Computed values

According to r²SCAN+SOC, a neutral La-on-Zr antisite in LaZrTaN3 [P21/m] (24-atom cell) has a density of states within about 0.4 eV of the Fermi level of 0.305 states/eV per atom.

At the vdW-DF level, an AgZn₄(001) slab [I4/mmm] (d_slab = 9.6 Å) shows a work function of 3.14 eV.

At the TM level, a CaY₂Pd(110) slab [P4/mmm] (d_slab = 10.0 Å) (remark: doubtful: it includes the strain energy of another functional's geometry) shows a surface energy of 0.93 J/m².

At the HSE06 level, a CaPbO₃(001) slab [Pnma] (d_slab = 5.7 Å) shows a calculated smallest direct gap of 2.262 eV.

At the HSE06 level, CoNiB2 [Pmc21] shows a bulk modulus of 308 GPa.

According to LDA, the (001) surface of Ag2CuIn4 [C2/m] (16.2 Å film) has a density of states within about 0.2 eV of the Fermi level of 0.447 states/eV per atom.

At the r²SCAN+rVV10 level, Ge substituting for In in CuAu-ordered CuInS2 [P-4m2] (1 in 8) shows a net spin moment of the cell of 0.926 μB and a largest spin moment on one atom of 0.134 μB.

At the r²SCAN level, a substitutional Re impurity at the Sn site in stannite SnZnCu2Se4 (1 in 5) shows a substitution energy of 2.29 eV.

At the r²SCAN+rVV10 level, a neutral scandium-site vacancy (V_Sc) (7-fold site) in Sc₂SiS [Cmcm] (32-atom cell, μ_i = μ_i(pure element)) shows a defect formation energy of 2.98 eV.

At the MEAM (force field) level, Cr₂Co₅Ni [I4/mmm] shows a volume of 11.1 Å³ per atom.

According to PBEsol+DMFT, Ta2Nb3VN6 [P-6m2] has a largest lasting moment of a d shell in the paramagnet of 0.237 μB and a largest instantaneous moment of a d shell of 1.744 μB.

At the PBEsol level, B incorporated on the Zn sublattice (site 2 of 4) in HgZn4Te5 [Cm] (1 in 12) (remark: doubtful) shows a substitution energy of 3.35 eV.

At the r²SCAN level, a cadmium-on-aluminum substitution (Cd_Al) (site 2 of 2) in Ti₁₂NiAl₃ [P4/mmm] (on 1 of 6 sublattice sites) shows a density of states within about 0.4 eV of the Fermi level of 1.202 states/eV per atom.

At the LDA level, a CoPt₂Ni₂Si₄(11-20) slab [P3m1] (d_slab = 3.9 Å) shows a work function of 5.06 eV.

At the r²SCAN level, a TiSiNbGe₃(100) slab [C2] (d_slab = 6.4 Å) shows a surface energy of 1.66 J/m².

According to r²SCAN, a TaRhNiCu(100) slab [I-4m2] (d_slab = 3.8 Å) has a density of states within about 0.2 eV of the Fermi level of 0.885 states/eV per atom.